First-principles data

[r2SCAN meta-GGA] Zr₄InC₂P (P6̄m2): real part ε_1 of the complex permittivity for 633 nm light = 6.6, optical dielectric constant (imaginary part, 633 nm) = 17
[r2SCAN meta-GGA] Bi₂CuIrO₆ (P2₁/c) (remark: elastically unstable): crystal density = 10.2 g/cm^3
[r2SCAN meta-GGA] Ti3IrS6 (R-3): Ir–S nearest-neighbor distance = 2.40 Å, Ti–S nearest-neighbor distance = 2.41 Å
[HSE06 hybrid DFT] YbB₄O₇ (Pmn2₁): calculated smallest valence-to-conduction band separation at the same k-point = 4.94 eV, calculated band gap with SOC = 4.28 eV, calculated direct band gap with SOC = 4.28 eV